Sc₅MnAl₂C₂ (No. 139) / DFT (r2SCAN) / total magnetic moment per atom: 0.35 μB per atom
ordered In₀.₈Ga₀.₂As₀.₄Sb₀.₆(010) surface (No. 8), film 6.7 angstroms in thickness / PBEsol+D3 / VBM depth below vacuum: 4.68 eV
beta-Y2Si2O7 (C2/m), (110) surface, 5.4 Å film / DFT (PBE) / VBM depth below vacuum: 6.09 eV
RbO3Cl (R3m), (11-20) surface, 9.1 Å film / DFT (PBEsol) / surface energy σ: 0.21 J m-2